Computed values

Crystal & Space group & Case & Theory & Remark & γ$_{surf}$ [J/m^2] \\
\hline
(110) Ga$_{2}$SiS surface & I$\bar{4}$2d, #122 & t$_{film}$ = 11.7 Å & PBEsol+D3(BJ) & doubtful: it includes the strain energy of another functional's geometry & 0.9 \\